Calculated properties

Calculations on AgZnGa₃ [Cmcm, no. 63] with DFT (r2SCAN) yield a CIELAB lightness L* of 91, a CIELAB a* of 0.00, a b* coordinate in CIELAB colour space of -1 and a chroma (C*_ab) of 1.
Calculations on Cu2SBr2 [C2/m] with DFT (r2SCAN) yield a CIELAB lightness L* of 38, a CIELAB a* of 4, a b* coordinate in CIELAB colour space of -10 and a chroma (C*_ab) of 11.
With DFT (r2SCAN), we obtain for B20 rhodium silicide a CIELAB lightness L* of 72, a CIELAB a* of -3, a b* coordinate in CIELAB colour space of -5 and a chroma (C*_ab) of 6.
Calculations on HfZr6Rh2 [C2/m] with DFT (r2SCAN) yield a CIELAB lightness L* of 81, a CIELAB a* of 0.00, a b* coordinate in CIELAB colour space of 4 and a chroma (C*_ab) of 4.
Calculations on Ta4NiRh [I422] with DFT (r2SCAN) yield a CIELAB lightness L* of 81, a CIELAB a* of 1, a b* coordinate in CIELAB colour space of 3 and a chroma (C*_ab) of 3.
Calculations on SrLa₂Ni [R3m, no. 160] with DFT (r2SCAN) yield a CIELAB lightness L* of 76, a CIELAB a* of 6, a b* coordinate in CIELAB colour space of 4 and a chroma (C*_ab) of 7.
Calculations on Zr₂PdCu₃In₂ [P-4m2, no. 115] with DFT (r2SCAN) yield a CIELAB lightness L* of 70, a CIELAB a* of 6, a b* coordinate in CIELAB colour space of 2 and a chroma (C*_ab) of 7.
With r2SCAN+rVV10, we obtain for Pt₂IrTe₆ [P-31m, no. 162] a CIELAB lightness L* of 79, a CIELAB a* of -1, a b* coordinate in CIELAB colour space of 0.00 and a chroma (C*_ab) of 2.